Simulation summary

formula; system; theory; remark; result
bare α-Al2O3(1-102); "surface Al atom (bonded to 5 O, and to Cl of the adsorbate; 0.3 Å below the adsorbate-free surface's top heavy atom) beside intact adsorbed HfCl4, coverage 0.82 per nm²"; PBEsol ΔSCF on r2SCAN+rVV10 geometries; "its lab check passed, but had no case like this; its calibration, in a metal, may not carry over"; core-level Al 2p3/2 binding energy (from the vacuum level of the adsorbate-free surface, calibrated to one measured line) 79.37 eV
bare Al(111) slab; "surface Al atom (bonded to 9 Al, and to W of the adsorbate; 0.1 Å below the adsorbate-free surface's top heavy atom) beside the adsorbed product of the step WF5* → WF4* + F* (earlier: WF6 dissociates at its bond to F), coverage 0.91 per nm²"; PBEsol ΔSCF on r2SCAN+rVV10 geometries; "its lab check passed, but had no case like this; not fully relaxed in its magnetic state; may be in another magnetic state; the product may have lower forms"; "core-level Al 2p3/2 binding energy (from the Fermi level, calibrated to one measured line) 72.46 eV; core-level Al 2p3/2 binding-energy shift (relative to the substrate's own line) -0.18 eV"
AlN(0001) slab with three F adatoms per four first-layer Al atoms; "surface Al atom (bonded to 3 N and F; 1.8 Å below the adsorbate-free surface's top heavy atom) beside intact adsorbed pyridine, coverage 1.00 per nm²"; HSE06 ΔSCF on r2SCAN+rVV10 geometries; "its lab check passed, but had no case like this; the slab has an unscreened polarization field; the slab's own field lowers the top's lines by roughly 0.55 eV against the substrate's; its calibration, in a metal, may not carry over; a bond of the surface opens"; core-level Al 2p3/2 binding energy (from the vacuum level of the adsorbate-free surface, calibrated to one measured line) 80.86 eV